compound & symmetry & system & functional & theoretical E_gap [eV] \\
\hline
Ti2RuB2 & P4/mbm & (100) surface, 5.8 Å film & HISS & 0.00 \\
ordered Ba0.5Sr0.25Ca0.25 (1 1 0) & F-43m & thickness t = 13.3 Å & HSE06 & 0.00 \\
Bi2Ca3NaH (0 1 0) & Immm & thickness t = 9.4 Å & HSE06 & 0.95 \\
AgScTe2O8 (0 1 0) & Cmmm & thickness t = 10.7 Å & HSE06 & 1.12 \\
CmCl3 & P6_3/m & - & HSE12 & 5.88 \\
Nb3Pd & - & (010) film, about 9 Å thick ({110} on the underlying cubic axes), with Zr for the outermost Nb & HSE06 & 0.00 \\
AgBa2LiP2 (11-20) & P-6m2 & thickness t = 6.7 Å & HSE06 & 1.11 \\
Co2NiB & I-4 & (110) surface, 11.8 Å film & HSE06 & 0.00 \\
NbScSi (1 0 0) & I4/mmm & thickness t = 7.7 Å & HSE06 & 0.00 \\
HfCoAs & Pnma & - & PBEsol+DMFT & 0.00 \\
V2AuS4 & Imm2 & (110) surface, 9.2 Å film & HSE12s & 0.00 \\
Sn3HgSbAs (0 1 0) & P2_1/m & thickness t = 6.1 Å & HSE06 & 0.00 \\